Calculated properties

## InGaZnO4 (amorphous, low density, 4.75 g/cm³), In atom (neighbours O at 2.07, 2.08, 2.10, 2.17 and 2.24 Å; nearest metal Ga at 2.92 Å; 2.35 Å from the defect) at an O vacancy (charge +1; the missing O was bonded to 3 In; nearest metals In at 2.0 Å, In at 2.2 Å, In at 2.3 Å, Ga at 3.3 Å and Ga at 3.7 Å)
HSE06 on r2SCAN geometries results
remark: not checked against measurements; a learned potential made the glass; this method's Ga and In couplings were 30 to 70% too small in two measured radicals; the isotropic part lacks core polarization; this form is never the stable one in HSE06
isotropic ¹¹⁵In hyperfine coupling: 303 MHz
principal ¹¹⁵In hyperfine value (smallest in size): 293 MHz
principal ¹¹⁵In hyperfine value (middle in size): 295 MHz
principal ¹¹⁵In hyperfine value (largest in size): 320 MHz